{"formula": "Al2 Ga1 In1 N4", "sg": "No. 121", "case": "biaxial ε_∥ = +2.4%, (001) plane", "xc": "HSE06", "computed smallest direct gap [eV]": 3.064}
{"formula": "BaZnCuSi", "sg": "R3m", "xc": "PET-MAD-S 1.6 (machine-learned potential)", "C44 [GPa]": 28.06, "polycrystalline Poisson's ratio ν (Hill average)": 0.239, "polycrystalline P-wave velocity [km/s]": 4.419, "transverse wave speed c_T in a polycrystalline solid [km/s]": 2.587, "Debye temperature from elastic constants [K]": 304.4}
{"formula": "Al8 Cu3 Ir1", "sg": "No. 89", "xc": "LDA", "electronic density of states near the Fermi level (within about 0.4 eV) [states/eV per atom]": 0.370, "G_Hill [GPa]": 46.97, "Young's modulus E in the Hill approximation [GPa]": 125.3, "highest Γ-point phonon frequency of the simulation cell [cm-1]": 348.4, "polycrystalline Poisson's ratio ν (Hill average)": 0.334, "polycrystalline P-wave velocity [km/s]": 5.725}
{"formula": "Al1 Y1 Zn2", "sg": "No. 166", "xc": "PBEsol", "bulk resistivity at room temperature [μΩ cm]": 26.1}